amorphous Ga-Zn oxide (Ga:Zn = 5:1), Ga atom (neighbours O at 1.85, 1.91 and 1.92 Å; nearest metal Zn at 2.86 Å; 1.73 Å from the defect) with the most spin in its sphere at an O vacancy holding two H (charge +1; as H2; the missing O was bonded to 3 Ga; nearest metals Ga at 1.7 Å, Ga at 2.6 Å, Ga at 2.8 Å, Ga at 2.9 Å and Ga at 3.4 Å) by LAK on r2SCAN geometries (remark: not checked against measurements; a learned potential made the glass; the isotropic part lacks core polarization; this form is never the stable one in HSE06) → isotropic ⁶⁹Ga hyperfine interaction A_iso 4169 MHz, smallest-magnitude principal value of the ⁶⁹Ga hyperfine tensor 4081 MHz, principal ⁶⁹Ga HFCC (middle in magnitude) 4082 MHz, principal ⁶⁹Ga HFCC (largest in magnitude) 4343 MHz
β-Si3N4(0001) slab terminated by 6.0 OH and 6.0 NH per square nanometer of surface, C atom (in C6H18HfN3; bonded to 3 H and N; one of 6 alike) of the adsorbed product of the step O-H* + Hf(NMe2)4 → O-Hf(NMe2)3* + HNMe2, at a coverage of 0.67/nm² by PBEsol ΔSCF on r2SCAN+rVV10 geometries (remark: its lab check passed, but had no case like this; the surface is metastable, as it has a lower form; the product may have lower forms) → binding energy Eb of the carbon 1s level with respect to the vacuum level of the surface without adsorbates (calibrated to one measured line) 291.01 eV
amorphous hydrogenated silicon carbonitride (a-SiCN:H) containing 21 at.% hydrogen (Si46N32C26H28 model), reaction Si-H + HF → Si-F + H2 of one molecule with one Si-H bond, one 1.48 Å bond chosen for a low-energy final state, first coordination shell 1 H + 3 N around the attacked Si and 1 Si around the leaving H by rev-vdW-DF2 on r2SCAN+rVV10 geometries (remark: not checked against measurements; the glass is a bond-switching model; this glass's gap and easiest reactions may be those of defects) → relative energy ΔE of the reactant complex (free gas + empty glass = 0) -0.40 eV
Si–Ge bond cleavage in SiH2(GeH3)-GeH3 (a cluster model of SiGe) by aqueous F⁻ in the presence of NH4⁺, microsolvated by 3 additional H2O, c(preassociated etchant) = 1 mol/L, direct path without an adduct by ωB97M-V/SMD//B3LYP-D4 (remark: this method missed its lab check; the change with temperature is unreliable; rough, as its top isn't a saddle; a lower path may exist; ωB97M-V's barriers for Ge and SiGe are far above those from measured etch rates) → Δ‡G at 80 °C (greatest increase from the reactants or any preceding local minimum) 98.0 kJ/mol, common logarithm of the transition-state theory (TST) rate per bond per second with 1 molar pre-associated etchant at 80 °C -1.6
gas-phase silyl group transfer between InF3 and SiH4 producing In(SiH3)F2 and HF by transition-state theory with Eckart tunneling on PBE0-D3(BJ)//ωB97X-D3(BJ) (remark: not checked against measurements) → decadic logarithm of the reaction rate constant in cm³ per molecule per second at 100 °C in the high-pressure limit -21.6, decadic logarithm of the reaction rate constant in cm³ per molecule per second at 200 °C in the high-pressure limit -19.7, decadic logarithm of the reaction rate constant in cm³ per molecule per second at 300 °C in the high-pressure limit -18.4, decadic logarithm of the reaction rate constant in cm³ per molecule per second at 400 °C in the high-pressure limit -17.4
a single Mo adatom on Ru(0001) with Pb in a quarter of its top layer by GGA-PBEsol (remark: the added element's arrangement is assumed) → distance to the closest Ru atom at the transition state for the easiest surface hop 2.13 Å, hTS of the easiest hop (zero at the clean surface's outermost atom) 0.96 Å, Bader charge at the transition state for the most favourable hop 0.39 e, magnitude of the Hirshfeld atomic spin population N↑ − N↓ of the adatom at the easiest hop's saddle point 0.00 Bohr magnetons
Ir (single atom) / free-standing pristine hexagonal SiO2 bilayer by RPBE on r2SCAN+rVV10 geometries (remark: the same calculation in r2SCAN+rVV10 missed its lab check; the top is a crossing of two electronic states) → transition-state energy for penetration relative to the free atom 1.05 eV
Si2H6/α-Al2O3(0001) (clean surface), molecularly adsorbed at 0.73 per nm² by r2SCAN+rVV10 (remark: at best metastable, as a reacted form is lower in r2SCAN+rVV10) → energy cost of deforming the surface to its adsorbed geometry 0.13 eV, deformation energy of the adsorbate 0.14 eV, adsorbate-slab interaction energy, excluding deformation energies -1.08 eV, non-local dispersion part of the adsorption energy -0.29 eV
a shorted capacitor of wurtzite Al0.67Sc0.33N (0001) between Pt(111) electrodes, 8 cation planes thick, ordered alloy with zigzag chains of the rarer cation, at -2% biaxial strain, fcc Pt strained to fit the film, abrupt single-domain model by LDA on r2SCAN+rVV10 geometries (remark: the same calculation in r2SCAN+rVV10 missed its lab check; includes any change in the interface's bonding) → electron barrier with polarization pointing away from the electrode minus that with it pointing toward the electrode -0.36 eV
non-crystalline Ga-Zn oxide of metal composition Ga:Zn = 1:1, O atom (bonded to 1 Ga and 3 Zn; 2.75 Å from the defect) at an O vacancy holding one H (charge -1; as H on metal; the missing O was bonded to 1 Ga and 3 Zn; nearest metals Ga at 1.5 Å, Zn at 1.7 Å, Zn at 1.8 Å, Zn at 2.0 Å and Ga at 3.3 Å) by HSE06 on r2SCAN geometries (remark: such values missed their lab check; a learned potential made the glass; metals trap two of the electrons, and in HSE06 such forms are almost never as stable as charge +1) → ¹⁷O quadrupole coupling C_Q (eQV_zz/h) 2.23 MHz
change from [ReO3Cl(H2O)2] (distorted octahedron, spin multiplicity 1) to [ReO3Cl(H2O)] (trigonal bipyramid, spin multiplicity 1) in aqueous medium, equation balanced using liquid H2O by ωB97M-V/SMD//B3LYP-D4 with no outer waters (remark: not checked against measurements) → standard Gibbs energy change at 25 °C 2.0 kJ/mol
InMe3 adsorbed on hydroxylated wurtzite ZnO(0001), with 5.6 bridging OH per nm², molecularly adsorbed at 0.92 per nm² by r2SCAN+rVV10 (remark: the slab has an unscreened polarization field; at best metastable, as a reacted form is lower in r2SCAN+rVV10; a bond of the surface opens) → energy cost of deforming the surface to its adsorbed geometry 0.65 eV, deformation energy of the adsorbate 0.38 eV, adsorbate-slab interaction energy, excluding deformation energies -2.55 eV, non-local dispersion part of the adsorption energy -0.41 eV
otherwise clean 2×1-reconstructed Si(001) with one C atom at the closest like top site that shares no bond with the site, reaction SiH2Cl* → SiHCl* + H* (decomposition of an adsorbed fragment; the group's H moves to a surface Si atom that is three or more bonds from its site, and its Si atom bonds to a surface C atom that is two bonds from its site) at the two atoms of one dimer (Si-SiH2Cl and Si-Cl), 2.36 nm² surface cell by r2SCAN+rVV10 (remark: this method missed its lab check on barriers; a lower path may exist; the reference surface relaxed to a lower form) → activation barrier 1.49 eV, ΔE‡_rev 1.93 eV
InGaZnO4 (space group P2/m), interstitial Ga, with its cations ordered, net spin 0 μB at charge +3 and 1 μB at charge +2, in a metastable form at charge +3 by r²SCAN (remark: the same atoms are lower as another defect; one charge is never the lowest (negative U); this method missed its lab check) → (2+/3+) defect level above the top of the valence band 1.57 eV, (2+/3+) defect level below the bottom of the conduction band 0.22 eV
La- and Nb-codoped o-ZrO2 (Pca2₁), La at 12.5% and Nb at 12.5% of the cation sublattice, σ = 0, Zr24La4Nb4O64 SQS (one configuration), monodomain, direction 1 = longest axis, direction 3 = +P defined from the fluorite structure by GGA-PBEsol (remark: not checked against measurements; the polar phase is strongly distorted) → clamped-film piezoelectric coefficient d33,f along c -59.61 pm/V
non-crystalline In-Zn oxide of metal composition In:Zn = 1:1, O atom (neighbours Zn at 1.87 Å (which has 4 O), Zn at 2.01 Å (5 O), In at 2.18 Å (6 O), In at 2.18 Å (6 O)), defect-free quenched configuration #3, spectral broadening 1 eV, measured ZnO peak used as the energy calibration standard by LAK with a full core hole on r2SCAN geometries (remark: such values missed their lab check; a learned potential made the glass) → O K-edge onset energy (σ = 0.25 Mb) 532.02 eV, spectral centroid Ec of the oxygen K-edge absorption in the range 528 to 548 eV 538.35 eV, 1st peak energy in O K-XANES (of 2 peaks) 533.8 eV, O K-edge absorption peak energy (2nd of 2 peaks) 538.3 eV
gaseous HfOI, name: iodooxohafnium by ωB97X-D3(BJ) → zero-point energy 0.082 eV
amorphous mixed oxide of indium, gallium and zinc in the atomic proportions 2:1:1, O atom (bonded to 2 Ga and 2 Zn; 3.26 Å from the defect) at interstitial H (charge -1; as a hydroxyl; nearest metals Zn at 2.4 Å, Zn at 2.5 Å, In at 2.6 Å, In at 2.8 Å and In at 3.0 Å) by r²SCAN (remark: such values missed their lab check; a learned potential made the glass; metals trap two of the electrons, and in HSE06 such forms are almost never as stable as charge +1) → ¹⁷O quadrupole coupling C_Q (eQV_zz/h) 1.99 MHz, quadrupolar asymmetry parameter ηQ 0.61
orthorhombic silicon carbodiimide nitride (space group Aea2), In dopant on a Si site by r²SCAN → shortest In–N bond length, q = 0 2.04 Å, magnitude of the In displacement from its lattice site for defect charge 0 0.25 Å, shortest In–N bond length, q = -1 2.05 Å, magnitude of the In displacement from its lattice site for defect charge -1 0.38 Å, shortest In–N bond length, q = -3 2.32 Å, magnitude of the In displacement from its lattice site for defect charge -3 1.00 Å
tetragonal (P42/nmc) HfO2 with Bi on 12.5% of the cation sites and compensating vacancies on 3.12% of the O sites, stress-free, one quasi-random Hf28Bi4O62 cell by GGA-PBEsol (remark: the same calculation in r2SCAN+rVV10 missed its lab check; the tetragonal cell is distorted, and is tetragonal only on average) → energy difference from the polar Pca2_1 phase, E − E(Pca2_1) -2.7 meV per formula unit
F_Al defect 4.9 Å beneath the Al/Sc-terminated (111) surface of Al3Sc, F shifts off the site during geometry optimization by BEEF-vdW on rescaled rev-vdW-DF2 geometries (remark: the same calculation in rev-vdW-DF2 missed its lab check on pure metals) → ΔE for host + HF(g) → host with F replacing one Al + ½ H2(g) + Al(s) 1.04 eV
ceria (cerium dioxide), Si interstitial defect by DD-RSH-CAM (remark: r2SCAN misplaces the host's 4f levels; a lower state may be missing; this method missed its lab check) → (3+/4+) defect level above the top of the valence band 3.30 eV, (3+/4+) defect level below the bottom of the conduction band 1.84 eV, (2+/3+) defect level above the top of the valence band 3.88 eV, (2+/3+) defect level below the bottom of the conduction band 1.25 eV
otherwise clean GaAs(111)A-2×2, reaction H* + H* → H2(g) (recombinative desorption) at two bonded surface atoms (Ga-H and As-H), 1.66 nm² cell by r2SCAN+rVV10 → d(H–H) at the TS (bond formed) 1.24 Å, transition-state interatomic distance of the Ga–H bond broken in the reaction 1.67 Å, transition-state interatomic distance of the As–H bond broken in the reaction 1.76 Å, lower bound on the imaginary mode frequency at the first-order saddle point 1028 cm^-1
the gas-phase dissociation Co(CO)(NO)(N2) → Co(CO)(NO) + N2 by ωB97M-V//ωB97X-D3(BJ) (remark: not checked against measurements; spin-contaminated) → BDE at 0 K 0.51 eV
bare monoclinic HfO2(-111), one impact of a neutral 50 eV Ar atom, incident along the normal, aimed at a point 0.1 Å from the highest atom, which is O, on a line that passes 0.10 Å from O at the top and 1.82 Å from Hf 0.9 Å below the top, slab at 0 K by r2SCAN molecular dynamics (remark: one trajectory, not a mean) → maximum penetration depth of Ar below the topmost surface atom (negative if above it) 0.05 Å, nearest approach of the impinging particle to any hafnium atom 2.13 Å, nearest approach of the impinging particle to any oxygen atom 1.30 Å, maximum E_recoil over all O atoms of the slab 20.25 eV, maximum E_recoil over all Hf atoms of the slab 4.82 eV
disordered RuO2 adlayer on Ru(0001) with surface OH coverage of 3.8 per nm² (model of native RuOx on Ru), MoCl5 adsorbed on a full inhibitor layer of bis(dimethylamino)dimethylsilane (bound by SiMe2(NMe2)2 + H* → SiC4H12N* + C2H7N; 1.9 per nm²), 1.57 nm² supercell by optB88-vdW//r2SCAN+rVV10 (remark: not checked against measurements; its electronic state is in doubt; one patch of a glass that a learned potential made; the adsorbed precursor is ionized, so this holds only at about one per cell) → molecular adsorption energy (negative if bound) -1.05 eV
the gas-phase dissociative ionization e⁻ + NbMe5 → NbMe4⁺ + CH3 + 2 e⁻ by r2SCAN-D4//ωB97X-D3(BJ) (remark: not checked against measurements) → Eth (thermochemical, 0 K) 7.83 eV
isolated neutral Zn–Os atom pair, lowest-energy electronic state found by scalar-relativistic r2SCAN → HOMO level at 1.4 Å separation -4.84 eV, HOMO level at 1.5 Å separation -4.37 eV, HOMO level at 1.6 Å separation -3.96 eV, HOMO level at 1.8 Å separation -4.35 eV, HOMO level at 2 Å separation -4.53 eV, HOMO level at 2.2 Å separation -4.70 eV
Ge(100)-(2×1) with every dimer capped by one OH and one H, the OH groups aligned on one side of the row, Si atom (in C3H9Si; bonded to 3 C, and to O of the surface) of the adsorbed product of the step O-H* + SiMe3(NMe2) → O-SiMe3* + HNMe2, at a coverage of 0.78/nm² by r2SCAN on r2SCAN+rVV10 geometries (remark: the product may have lower forms) → initial-state Bader charge of Si (no core hole) 2.91 e, net Bader charge of the core-ionized silicon atom, core-hole charge included 2.22 e, change in adsorbate Bader electron population from the ground state to the core-hole state (overestimates electron transfer) 0.24
bare TiN(100) surface, reaction Mo(PhEt)2 → C16H19Mo* + H* (by C-H scission, on the surface's metal atoms; Mo(PhEt)2 = bis(ethylbenzene)molybdenum) at a full inhibitor layer of 3-hexyne (bound by hexyne → C6H9* + ½ H2; 2.8 per nm²), less one molecule per cell,, 1.78 nm² supercell by optB88-vdW//r2SCAN+rVV10 (remark: not checked against measurements; a spectator ligand has slipped on or left its metal; a structure isn't fully relaxed) → energy of the adsorbed products relative to the separated reactants 0.11 eV
gaseous Cu(nacnac), nacnac: N,N'-dimethyl-2,4-pentanediiminato by ωB97M-V//PBE0-D3(BJ) → ground-spin-state multiplicity 1
t-phase ZrO2 (P42/nmc) with 3.12% Ca (cation-site basis) and 1.56% compensating O vacancies (O-site basis), cell and ions relaxed to zero stress, single Zr31CaO63 SQS cell by HSE (remark: not checked against measurements) → theoretical bandgap (counting any defect levels) 5.54 eV